{"compound": "Al3GaPAs3", "space_group": "Pm", "method": "DFT (PBEsol)", "average nearest-neighbor distance at the 4-coordinate Ga site [Å]": 2.444}
{"compound": "GaCuSi2O6", "space_group": "C2/c", "method": "DFT (PBEsol)", "average nearest-neighbor distance at the 4-coordinate Ga site [Å]": 1.836}